Calculated properties

formula, case, functional, remark, initial-state indium 1s core-electron binding energy minus its mean value in the film without defects [eV], initial-state chemical shift of the In 1s XPS binding energy from the same atom's defect-free value [eV]
non-crystalline InGaZnO4 formed by cooling at 3 kelvin per picosecond, "In atom (bonded to 5 O and 1 H; to 6 O without the defect; 2.03 Å from the defect) at an O vacancy holding one H (charge +1; as H on metal; the missing O was bonded to 1 In and 2 Ga; nearest metals Ga at 1.5 Å, Ga at 2.0 Å, In at 2.5 Å, In at 3.2 Å and Ga at 3.6 Å)", DFT (r2SCAN), "not checked against measurements; a learned potential made the glass; includes a lasting rearrangement of the glass; without the cell's charged background, about 0.2 eV higher per unit of positive charge; with the core hole its sign may differ", 0.31, 0.66